wurtzite AlN [P63mc], W on Al's site, charge 0, spin 3/2, about Cs symmetry, nucleus: Al with 4 N at 1.86 to 1.90 Å, 3.31 Å from the atom with the most spin, mean of 2 alike / r2SCAN on HSE06 geometries (remark: the ground state is unsure; the isotropic part lacks core polarization) / a_iso(²⁷Al): 6.82 MHz / ²⁷Al dipolar hyperfine coupling b (A_∥ = a_iso + 2b): 0.48 MHz
alpha-quartz silicon dioxide [P3221, no. 154], complex formed by Li in an interstitial position and an Al-for-Si substitution, charge +1, spin 1/2, about C1 symmetry, nucleus: Al with 4 O at 1.67 to 1.82 Å and 1 Li at 2.58 Å, part of the defect, 1.82 Å from the atom with the most spin / r2SCAN on HSE06 geometries (remark: HSE06, which gave the structure, may spread the hole too far; the isotropic part lacks core polarization) / a_iso(²⁷Al): -22.1 MHz / ²⁷Al dipolar hyperfine coupling b (A_∥ = a_iso + 2b): 0.85 MHz
α-aluminium oxide, complex formed by a vacant O site and a Ga-for-Al substitution, charge -1, spin 1/2, about C1 symmetry, nucleus: Al with 5 O at 1.87 to 2.02 Å, 2.59 Å from the atom with the most spin / HSE (remark: the isotropic part lacks core polarization) / a_iso(²⁷Al): 610 MHz / ²⁷Al dipolar hyperfine coupling b (A_∥ = a_iso + 2b): 23.5 MHz
monoclinic gallia, complex formed by a Ti-for-Ga substitution and an Al-for-Ga substitution, charge 0, spin 1/2, on the Ga site with 6 O at a mean 2.00 Å and the Ga site with 6 O at a mean 2.00 Å, about C1 symmetry, nucleus: Al with 6 O at 1.87 to 2.00 Å, part of the defect, 3.04 Å from the atom with the most spin / r2SCAN on HSE06 geometries (remark: rough, as it's sensitive to the k-mesh; the isotropic part lacks core polarization) / a_iso(²⁷Al): 30.6 MHz / ²⁷Al dipolar hyperfine coupling b (A_∥ = a_iso + 2b): 0.99 MHz